First-principles data

| compound | space group | case | method | remark | result |
|---|---|---|---|---|---|
| 4H-SiC(0001), with one OH on each top Si atom | - | reaction O-H* + MoO2Cl2 → O-MoO2Cl* + HCl (first ligand exchange), 0.98 nm² simulation cell | transition-state theory on HSE06-D3(BJ)//r2SCAN+rVV10 with a ωB97M-V cluster correction | r2SCAN+rVV10 missed its lab check on barriers; a higher saddle may lie on the way; on the hexagonally stacked one of this polytype's two terraces | log10 k_ads→TS (k in s⁻¹) at 300 °C 4.9; log10 k_ads→TS (k in s⁻¹) at 400 °C 5.7 |
| Mo(C6H6)* → Mo* + C6H6* on the Mo(111) surface | - | - | harmonic transition-state theory on optB88-vdW//rev-vdW-DF2 | the same calculation in rev-vdW-DF2 missed its lab check on barriers; the saddle has no imaginary mode on a rigid slab; an earlier saddle may be higher | log10 of the forward rate coefficient in s⁻¹ at 200 °C 3.4; log10 of the forward rate coefficient in s⁻¹ at 300 °C 5.0; log10 of the forward rate coefficient in s⁻¹ at 400 °C 6.1; log10 kb (s⁻¹ per site, unit coverages) at 300 °C 8.7 |
| Si2N2O | Cmc2_1, no. 36 | iron substitutional on silicon, 0 charge state, S = 2, near-C1 symmetry | DFT-HSE06 | - | total net spin on iron atoms 3.56 electrons; total net spin on nitrogen atoms 0.20 electrons; total net spin on oxygen atoms 0.15 electrons; total net spin on silicon atoms 0.09 electrons |
| β-Si3N4 | - | carbon–oxygen defect pair (C_Si–O_N), charge 0, spin 1/2, on the N site with 3 Si at a mean 1.73 Å, about Cs symmetry, nucleus: Si with 4 N at 1.73 to 1.74 Å, 4.68 Å from the atom with the most spin, mean of 2 alike | DFT-HSE06 | the isotropic part lacks core polarization | smallest-magnitude principal value of the ²⁹Si hyperfine tensor -3.98 MHz; middle principal silicon-29 HFC value by magnitude -4.31 MHz; ²⁹Si principal hyperfine coupling constant of largest magnitude -4.35 MHz |
| ZnO | - | selenium substitutional on oxygen, electrically neutral, 1x10^20 defects/cc | PBEsol (partly with r2SCAN force constants) + T-matrix and Boltzmann transport | the same calculation in r2SCAN missed its lab check; the longest shear waves are probably too slow | average rate of phonon scattering by defects at 0.5 THz 0.033 ns⁻¹; average rate of phonon scattering by defects at 1 THz 0.90 ns⁻¹ |
| bond scission in SiH2N(CH3)2* yielding SiHN(CH3)2* + H* on Si-terminated TiSi(210) (axes chosen so that b < c < a) | - | - | harmonic transition-state theory on RPBE//rev-vdW-DF2 | - | log10 of the forward rate coefficient in s⁻¹ at 200 °C 10.5; log10 of the forward rate coefficient in s⁻¹ at 300 °C 11.0; log10 of the forward rate coefficient in s⁻¹ at 400 °C 11.3; log10 kb (s⁻¹ per site, unit coverages) at 300 °C 11.7 |
| amorphous In-Ga-Zn oxide (In:Ga:Zn = 2:3:1) | - | O atom (bonded to 1 In and 2 Ga; 2.79 Å from the defect) at an O vacancy holding one H (charge -1; as H on metal; the missing O was bonded to 1 In and 2 Ga; nearest metals Ga at 1.6 Å, Ga at 2.2 Å, In at 2.5 Å, Ga at 2.7 Å and Ga at 3.5 Å) | HSE06 on r2SCAN geometries | such values missed their lab check; a learned potential made the glass; it may ionize in a larger cell; metals trap two of the electrons, and in HSE06 such forms are almost never as stable as charge +1 | ¹⁷O C_Q 3.70 MHz |
| clean Pt(111) | - | O atom (in C8H10O2Ru; bonded to C; one of 2 alike) of the adsorbed product of the step Ru(dmbd)(CO)3 → Ru(dmbd)(CO)2* + CO* (dmbd = 2,3-dimethylbutadiene), 0.94 nm⁻² coverage | r2SCAN+rVV10 | the program warned about the relaxation's electronic state; the product may have lower forms | internuclear distance of the oxygen-carbon bond 1.17 Å; height relative to the topmost heavy atom of the surface before adsorption 3.0 Å |
| Si-terminated NiSi2(111) surface with one Si atom at 1.4 Å depth replaced by Ti | - | - | rev-vdW-DF2 | - | vertical position of Ti above the clean surface's outermost atoms -1.39 Å; off-center displacement of Ti 0.05 Å; closest titanium–nickel contact distance 2.36 Å; closest titanium–silicon contact distance 2.61 Å; Bader charge of the titanium atom 1.25 e; maximum relaxation distance of any host atom 0.10 Å |
| RuAl(110) (clean surface) | - | O atom (bonded to C, and to Ru of the surface; O-C 1.24 Å, O-surface Ru 2.17 Å; one of 3 alike) of intact adsorbed W(CO)6, 1.00 nm⁻² coverage | PBEsol ΔSCF on r2SCAN+rVV10 geometries | its lab check passed, but had no case like this; at best metastable, as a reacted form is lower | O 1s binding energy (referenced to the Fermi level, calibrated to one measured line) 531.10 eV |
| InAs | - | chlorine substitutional on arsenic, q = +2, no scattering by free electrons or holes | r2SCAN + T-matrix and Boltzmann transport | this method missed its lab check on dopants that give free carriers; the defect's scattering is probably a little low; the host's gap nearly or wholly closes in this functional | critical defect concentration for a 10% drop in κL at room temperature 4e+18 cm^-3; critical defect concentration for a 50% drop in κL at room temperature 7.3e+19 cm^-3 |
| gaseous GaCl3(OMe2) | - | name: trichloro(dimethyl ether)gallium | ωB97M-V without VV10//ωB97X-D3(BJ) | not checked against measurements | average static electronic dipole polarizability 14.7 Å³ |
| dissociation of adsorbed CH2CH into adsorbed CH2C and an adsorbed H atom on Si-terminated MnP-type RhSi(011) (axes b < a < c) | - | - | harmonic transition-state theory on RPBE//rev-vdW-DF2 | - | log10 of the forward rate coefficient in s⁻¹ at 200 °C -1.5; log10 of the forward rate coefficient in s⁻¹ at 300 °C 1.0; log10 of the forward rate coefficient in s⁻¹ at 400 °C 2.7; log10 kb (s⁻¹ per site, unit coverages) at 300 °C 7.8 |
| monoclinic HfO2 | P2_1/c, no. 14 | silicon–tin defect pair (Si_Hf–Sn_Hf), charge +1, C1 symmetry, local vibrational mode: the highest of 3, mainly a stretch of O-Si | DFT-r2SCAN | its lab check passed, but had no case like this | Δω_harm (²⁸Si→³⁰Si at defect Si) -9.0 cm^-1 |
| amorphous indium gallium zinc oxide with an atomic ratio of In:Ga:Zn = 1:3:2 | - | O atom (bonded to 1 In, 1 Ga and 2 Zn; 2.93 Å from the defect) at an O vacancy holding two H (charge +2; as one H on metal and a hydroxyl; the missing O was bonded to 1 Ga and 3 Zn; nearest metals Ga at 1.7 Å, Zn at 2.1 Å, Zn at 2.2 Å, Zn at 2.7 Å and Ga at 3.0 Å) | DFT-r2SCAN | such values missed their lab check; a learned potential made the glass; includes a lasting rearrangement of the glass | ¹⁷O C_Q -2.90 MHz; η (EFG) 0.11 |
| zincblende Ge0.5Si0.5 | F-43m, no. 216 | magnesium interstitial, ordered structure, +2 charge state | DFT-PBEsol | - | d_Mg–Si (4 nearest Si) 2.55 Å; longitudinal force constant ΦL(Mg–Si) for the 4 Si atoms nearest to Mg 4.4 eV/Å²; d_Mg–Ge (6 nearest Ge) 2.83 Å; longitudinal force constant ΦL(Mg–Ge) for the 6 Ge atoms nearest to Mg 1.8 eV/Å² |